DFT results

| compound | symmetry | case | method | remark | work function [eV] | observed |
|---|---|---|---|---|---|---|
| Zr4GeC2As | P-6m2 | (11-20) surface, 6.7 Å film | HSE03 | - | 3.21 | - |
| (11-20)-oriented Rb<sub>2</sub>RhF<sub>6</sub> surface | No. 164 | t<sub>film</sub> = 11.8 Å | WC | - | 5.70 | - |
| (001)-oriented Rb<sub>2</sub>HgGeSe<sub>4</sub> surface | No. 121 | t<sub>film</sub> = 6.9 Å | DFT (PBEsol) | - | 5.45 | - |
| (100)-oriented Ru<sub>2</sub>CuAl<sub>3</sub> surface | No. 129 | t<sub>film</sub> = 10.6 Å | DFT-LDA | - | 4.89 | - |
| Ca2Pd2Bi | - | (100) film, about 8 Å thick (on the ordered crystal's own axes), with Ba for the outermost Ca | DFT-LDA | - | 2.38 | - |
| (100)-oriented CaAg<sub>2</sub>Ga<sub>2</sub> surface | No. 129 | t<sub>film</sub> = 8.6 Å | WC | - | 3.63 | - |
| (100)-oriented elemental gallium-III surface | - | t<sub>film</sub> = 11.2 Å | HSE06 hybrid DFT | - | 4.12 | Ga (Cmce): work function = 4.32 eV (polycrystal, photoelectric effect) |
| (100)-oriented LaNiAgSi<sub>2</sub> surface | No. 129 | t<sub>film</sub> = 4.2 Å | HISS | doubtful | 2.96 | - |
| (101)-oriented CaLa<sub>2</sub>Pt<sub>2</sub> surface | No. 127 | t<sub>film</sub> = 14.4 Å | TASK | doubtful: the run may have ended in a false, metastable or unconverged electronic or spin state | 2.16 | - |
| Ta3Nb4Rh | P4/mmm | (110) surface, 4.6 Å film | HSE06 hybrid DFT | - | 4.40 | - |
| (100)-oriented CaIrB surface | No. 12 | t<sub>film</sub> = 7.0 Å | r2SCAN meta-GGA | - | 3.99 | - |
| (10-10)-oriented Sc<sub>3</sub>Rh<sub>2</sub>PdGa<sub>3</sub> surface | No. 189 | t<sub>film</sub> = 18.6 Å | DFT (PBEsol) | - | 3.92 | - |
| Sc<sub>4</sub>SiPS<sub>2</sub> | - | (100)-oriented slab, thickness of about 10 Å, with substitution of the outermost Sc by In | r2SCAN meta-GGA | - | 3.95 | - |
| (10-10)-oriented In<sub>2</sub>GaN<sub>3</sub> surface | No. 164 | t<sub>film</sub> = 5.5 Å | r2SCAN meta-GGA | - | 5.21 | - |
| Sc2Ni6Si | C2/m | (001) surface, 10.7 Å film | BEEF-vdW | - | 4.81 | - |
| Mg2RuGa | P63/mmc | (10-10) surface, 7.5 Å film | r2SCAN meta-GGA | - | 3.45 | - |
| (110)-oriented MgW<sub>4</sub>Ir<sub>5</sub> surface | No. 123 | t<sub>film</sub> = 3.9 Å | DFT (PBEsol) | - | 4.71 | - |
| (0001)-oriented Ca<sub>2</sub>Pd<sub>6</sub>Si surface | No. 166 | t<sub>film</sub> = 15.1 Å | mBEEF | - | 4.46 | - |
| (100)-oriented LaNiAs<sub>2</sub> surface | No. 129 | t<sub>film</sub> = 4.0 Å | HSE12 | doubtful | 4.33 | - |
| (100)-oriented CrRu<sub>3</sub> surface | No. 44 | t<sub>film</sub> = 4.0 Å | DFT (PBEsol) | - | 4.50 | - |
| (11-20)-oriented NbMoN<sub>2</sub> surface | No. 194 | t<sub>film</sub> = 7.2 Å | MS-B86bl | - | 3.61 | - |
| (100)-oriented Cs<sub>2</sub>TcBr<sub>4</sub>I<sub>2</sub> surface | No. 139 | t<sub>film</sub> = 7.8 Å | rev-vdW-DF2 | - | 5.43 | - |
| Ba<sub>2</sub>In<sub>3</sub>Bi<sub>2</sub> | - | (100)-oriented slab, thickness ≈ 12 Å, indices referred to the ordered cell | BEEF-vdW | - | 3.48 | - |
| (110)-oriented CuAu-type LiBi surface | - | t<sub>film</sub> = 7.1 Å | DFT (PBEsol) | doubtful | 4.28 | - |
| CaScAu<sub>4</sub> | - | (110)-oriented slab, thickness of about 10 Å, with substitution of the outermost Au by Cu | vdW-DF | - | 2.74 | - |
| (100)-oriented MnNiCu<sub>2</sub> surface | No. 119 | t<sub>film</sub> = 7.2 Å | r2SCAN+rVV10 | - | 4.37 | - |
| (11-20)-oriented MoRuGe surface | No. 187 | t<sub>film</sub> = 10.5 Å | HSE06 hybrid DFT | - | 4.57 | - |
| (010)-oriented NbRhNi surface | No. 38 | t<sub>film</sub> = 5.4 Å | r2SCAN meta-GGA | doubtful: the cell's symmetry or starting geometry may have kept it from a lower structure | 4.42 | - |
| Pd<sub>3</sub>AuSn | - | (001)-oriented slab, ~9 Å thick, indexed on the ordered crystal's axes, outermost Sn replaced by Ag | HSE06 hybrid DFT | - | 4.98 | - |
| Sr2LaTe3 | - | (11-20) film, about 9 Å thick ({110} on the underlying cubic axes) | HSE06 hybrid DFT | doubtful: this k-mesh is coarse for a metal | 2.71 | - |
| (10-10)-oriented SrPt<sub>2</sub>CuSi<sub>2</sub> surface | No. 164 | t<sub>film</sub> = 10.8 Å | HSEsol | - | 4.57 | - |
| La3IrPt | C2/m | (110) surface, 8.2 Å film | DFT (PBEsol) | - | 2.91 | - |